Crystal	Space group	Case	Functional	Remark	Computed minimum direct energy gap [eV]	experiment
zinc tantalate	P42/mnm	[110] axis strained uniaxially by -1.6%	PBE0@PBE	-	5.373	unstrained ZnTa2O6 (Pbcn): band gap 4.36 eV
MgCd3S2Se2	P3m1	-	PBE	-	0.989	-
In3AlO6	R3	+3.6% shear strain between [1-100] and [0001]	PBE	-	1.649	-
Y2Al5N7	R-3m	using the Y2Sc5N7 cell parameters	LDA	-	1.744	-
Cu2PbGeSe4	I-4	(001) in-plane biaxial strain of -1.5%	PBE+D3(BJ)	doubtful: the gap is so narrow that the bands may be crossed or inverted	0.468	-
InGa2AlO6	Cm	-	HSE06@PBE	-	3.815	-
CaSrTi2O6	Fm-3m	-	PBEsol	-	1.869	-
In2PAs	P3m1	+3% biaxial strain in the (0001) plane	HSEsol	-	0.359	-
MgCd3O4	P3m1	-0.5% uniaxial strain along [0001]	AM05	doubtful: the gap is so narrow that the bands may be crossed or inverted	0.140	-
ZnSiO3	Cm	-	HSE06@PBE	-	3.002	-
lithium metaphosphate	R3m	-	GW (G0W0@PBEsol)	-	6.743	-
Zn2Cd4SeTe5	Pmm2	-	r²SCAN	-	1.139	-